First-principles data

Task: estimate the r2SCAN+rVV10//rev-vdW-DF2 result for adsorbed IrCl(CO)₃ on Ir(111) with preadsorbed Cl at 6.8 atoms/nm² (simulation cell of 1.03 nm² in the surface plane) (remark: the same calculation in rev-vdW-DF2 missed its lab check on clean surfaces).
Answer: ΔE_ads (negative for stable adsorption) -2.04 eV

Task: estimate the RPBE//rev-vdW-DF2 result for CH3 adsorbed on Si-terminated PtSi(011) (axes b < a < c) precovered with 3.8 CH3 per nm² (simulation cell of 1.58 nm² in the surface plane) (remark: the same calculation in rev-vdW-DF2 missed its lab check on clean surfaces).
Answer: ΔE_ads (negative for stable adsorption) -2.50 eV and change in E_ads with respect to the pristine surface (positive = less strongly bound) 0.15 eV

Task: estimate the rev-vdW-DF2 result for the SiHCl₃ adsorbate on a C54-type TiSi₂(111) slab with Si termination and 8.8 preadsorbed CH₃ per nm² (simulation cell of 1.36 nm² in the surface plane) (remark: this method missed its lab check on clean surfaces; the surface itself rearranges; may include a further rebuilding of the surface).
Answer: ΔE_ads (negative for stable adsorption) -0.37 eV

Task: estimate the vdW-DF2 result for Hf(NMe2)4 adsorbed on bare WC(0001), ending in W (1.14 intact molecules per nm²) (remark: the same calculation in r2SCAN+rVV10 missed its lab check; at best metastable, as a reacted form is lower in r2SCAN+rVV10).
Answer: binding energy to the surface (negative if bound) -2.01 eV

Q: What does r2SCAN+rVV10//rev-vdW-DF2 give for atomic Cl adsorbed on Al-terminated θ-CuAl2(001) precovered with 19.2 H per nm² (1.46 nm² cell) (remark: the same calculation in rev-vdW-DF2 missed its lab check on clean surfaces; the surface itself rearranges)?
A: The ΔE_ads (negative for stable adsorption) is -4.01 eV and the change in E_ads with respect to the pristine surface (positive = less strongly bound) is -0.09 eV.

Q: What does rev-vdW-DF2 give for Al(iPr-amd)(C2H5)2 adsorbed on Al/Cu-terminated η2-CuAl(001) (axes b < c < a) (iPr-amd: N,N'-diisopropylacetamidinate) (remark: this method missed its lab check; some starts fell apart, so it may be short-lived)?
A: The ΔE_ads (negative for stable adsorption) is -1.25 eV and the E_form using solid Al and CH₄, NH₃ and H₂ gases as references is 6.96 eV.

Q: What does ωB97M-V//r2SCAN+rVV10 give for SiH₂I₂ on Si₀.₅Ge₀.₅(100) whose Si–Ge dimers carry OH on Si and H on Ge, alternating sides along the row (0.82 intact molecules per nm²) (remark: not checked against measurements; one random arrangement of the alloy; at best metastable, as a reacted form is lower in r2SCAN+rVV10)?
A: The binding energy to the surface (negative if bound) is -0.61 eV.

Q: What does r2SCAN+rVV10//rev-vdW-DF2 give for (CH3)3CNH2 adsorbed on Mo(110) precovered with 1.1 PhMe per nm² (simulation cell of 1.75 nm² in the surface plane) (remark: the same calculation in rev-vdW-DF2 missed its lab check on clean surfaces)?
A: The ΔE_ads (negative for stable adsorption) is -1.30 eV.